Computed values

We ran PBEsol on Ag2CaSnS4 in I-42m and found that its isotropic shear modulus μ (Hill approximation) is 8.35 GPa, its aggregate Young's modulus Y (VRH) is 23.80 GPa, its elastic constant C11 is 70.97 GPa, its elastic constant C12 is 65.64 GPa and its elastic constant C13 is 49.54 GPa.

When chalcopyrite zinc tin phosphide in No. 122 (at 2 GPa) is calculated with PBEsol, the cell volume per atom is 21.7 Å^3/atom.

We ran r²SCAN on ZrTaAlC in No. 186 and found that its intrinsic resistivity at 300 K is 18.4 μΩ·cm.

We ran PBEsol on L12 TiCo₃ in No. 221 and found that its net magnetic moment μ is 0.57 μB per atom.

When MgCd₄S₂Se₃ in No. 160 is calculated with HSE06, the calculated E_gap is 1.83 eV.

When Au₃SnSb₂ in No. 139 is calculated with SG4, the cell volume per atom is 22.4 Å^3/atom.

When Ga2AsSb in P4/nmm is calculated with rMS-RPBEl, the cell volume per atom is 21.3 Å^3/atom.

We ran PBEsol on FeSi-type manganese monosilicide and found that its minimum optical phonon frequency ω_min at the Γ point (imaginary modes negative) is 214.8 cm-1.

When Li₂B₂STe₂Se in No. 5 is calculated with PBEsol, the total (electronic + ionic) dielectric constant is 9.5.

When RhAg₂Zn₄ in No. 139 is calculated with HSE06 (remark: doubtful: it includes the strain energy of another functional's geometry), the formation enthalpy is -0.20 eV/atom.

When Sn2MoSiO6 in R3 is calculated with PBEsol+SOC, the DOS near EF (about ±0.4 eV) is 0.324 states/eV per atom, the largest atomic spin magnetic moment is 1.579 Bohr magnetons and the largest orbital moment magnitude on any atom is 0.089 Bohr magnetons.

We ran PBEsol on Li₃HF₂ in No. 15 and found that its B0 is 59 GPa.

When RaSnCl5F in Cm is calculated with r²SCAN+SOC, the cell volume per atom is 27.2 Å^3/atom.

We ran HSE06 on TiIr2Ga in Fm-3m (on the lattice of MnIr2Ga) (remark: without LO-TO splitting) and found that its highest Γ-point phonon frequency is 265 cm-1.

We ran PET-OMat-S (machine-learned potential) on AlCoB in P4/nmm and found that its elastic constant C44 is 131.9 GPa, its Poisson's ratio νH in the Hill approximation is 0.235, its longitudinal wave velocity of the polycrystalline aggregate is 8.078 km s⁻¹, its polycrystalline shear wave velocity is 4.755 km s⁻¹ and its Debye temperature derived from elastic moduli is 720.4 K.

We ran PBEsol on barium silicofluoride in No. 166 (uniaxial [0001] strain of +1%) and found that its E_strained − E_unstrained is 0.449 meV/atom and its axial stress under uniaxial loading (tensile positive) is 1.085 GPa.